With PBE+D4, we obtain for Sb$_2$O$_3$ (Fdd2, orthorhombic) a direction-averaged hole mass m$_h$ (harmonic mean) of 1.087 mₑ.
With MACE-MPA-0 (machine-learned potential), we obtain for zinc-blende CdSe (-1% uniaxial deformation along [110]) a strain-induced change in total energy of 0.337 meV/atom and an axial stress under uniaxial loading (tensile positive) of -0.357 GPa.